DFT results

A sheet of TaReS4 was studied in r²SCAN+rVV10, where its EA equals 4.44 eV.
Within LDA, a nanosheet of SnI$_2$ is found to have an EA of 3.98 eV.
A sheet of Bi2SSeTe (+0.75% biaxial strain in its plane) was studied in HSE03 (remark: doubtful), where its EA equals 4.64 eV.
Within PBEsol, a nanosheet of GaTe (both in-plane lattice constants changed by -1%) is found to have an EA of 3.47 eV.
A nanosheet of ordered GeS$_{0.5}$Se$_{0.5}$ was studied in rev-vdW-DF2, where its EA equals 3.68 eV.
A sheet of Pb2Sn2I7Br was studied in r2SCAN (remark: doubtful), where its EA equals 3.87 eV.
Within r2SCAN, a nanosheet of SnBa$_5$O$_6$ (in the Pb$_5$SnO$_6$ lattice) (remark: doubtful) is found to have an EA of 1.00 eV.
A nanosheet of ordered InTe$_{0.5}$Se$_{0.5}$ (ε$_{yy}$ = +2%, other strain components zero, y in-plane and ⊥ shortest lattice vector) was studied in r2SCAN (remark: doubtful), where its EA equals 4.19 eV.
Within PBE, a nanosheet of GaInSSe (both in-plane lattice constants changed by +1.5%) (remark: doubtful) is found to have an EA of 4.89 eV.
A nanosheet of GeBi$_2$S$_2$Te$_2$ was studied in rSCAN (remark: doubtful), where its EA equals 5.13 eV.
Within PBE, a nanosheet of ordered WS$_{1.5}$Se$_{0.5}$ (both in-plane lattice constants changed by -2%) (remark: doubtful) is found to have an EA of 3.90 eV.
A nanosheet of SnMgS$_2$ (uniaxial ε = +4% along the shortest lattice translation) was studied in LDA (remark: doubtful), where its EA equals 4.82 eV.
A sheet of GaSe was studied in PBE0@PBE, where its EA equals 3.37 eV.
Within PBE, a nanosheet of ordered VSe$_{1.5}$Te$_{0.5}$ (in the Mo$_2$Se$_3$Te lattice) (remark: doubtful) is found to have an EA of 4.96 eV.
Within r2SCAN, a sheet of HfPtS2Te2 (+2% uniaxial strain in its plane, at right angles to a shortest lattice vector) (remark: doubtful) is found to have an EA of 4.54 eV.
Within HSE06@PBE, a nanosheet of ZrSn$_2$Se$_6$ is found to have an EA of 5.18 eV.
Within r²SCAN+rVV10, a sheet of MoWTe4 is found to have an EA of 3.66 eV.
Within LAK, a sheet of BiSbSTe2 (remark: doubtful) is found to have an EA of 4.74 eV.
A nanosheet of SnO was studied in PW91, where its EA equals 2.14 eV.
Within PBEsol, a nanosheet of PbSe is found to have an EA of 3.29 eV.
Within SCAN, a nanosheet of CrBr$_3$ is found to have an EA of 4.40 eV.
Within HSE06, a nanosheet of WS$_2$ is found to have an EA of 3.59 eV.
Within PBE+D3(BJ), a nanosheet of ZnCaCl$_4$ is found to have an EA of 3.91 eV.
A nanosheet of ordered In$_{0.75}$Ga$_{0.25}$Se (both in-plane lattice constants changed by +1%) was studied in HSE06@PBE (remark: doubtful), where its EA equals 4.09 eV.
A nanosheet of GaLiBr$_4$ was studied in HSE06, where its EA equals 4.59 eV.
A nanosheet of HfO$_2$ was studied in r2SCAN, where its EA equals 2.81 eV.
Within r2SCAN, a sheet of ZrSnS4 is found to have an EA of 6.22 eV.
Within PBEsol, a sheet of Sn3S2Se4 (+1.6% biaxial strain in its plane) (remark: doubtful) is found to have an EA of 5.22 eV.
A sheet of AlBAs2 was studied in rSCAN, where its EA equals 3.58 eV.
Within PBEsol, a nanosheet of ordered MoS$_{1.5}$Te$_{0.5}$ (both in-plane lattice constants changed by -3%) is found to have an EA of 3.95 eV.
Within PBE, a nanosheet of GeO is found to have an EA of 3.13 eV.
Within r2SCAN, a nanosheet of NbReS$_2$Te$_2$ (both in-plane lattice constants changed by +3.6%) (remark: doubtful) is found to have an EA of 4.05 eV.